Calculated properties

At the HSE06 hybrid DFT level, an In vacancy near the heterointerface of In0.5Ga0.5As grown pseudomorphically on InP(001) (6.7 Å into the InP from interface 1, site bonded to 4 P) (remark: one site in one model; this method missed its lab check) shows an isotropic P-31 hyperfine coupling of the atom with the most spin (charge state -2) of 293.9 MHz.
At the HSE06 hybrid DFT level, an In vacancy near the In-terminated InP(001)/Al2O3 interface (9.4 Å into the InP from interface 2, the lower cation-terminated (001) face of InP against Al2O3, at a site bonded to 4 P) (remark: one site in one model; this method missed its lab check) shows an isotropic P-31 hyperfine coupling of the atom with the most spin (charge state -2) of 295.1 MHz.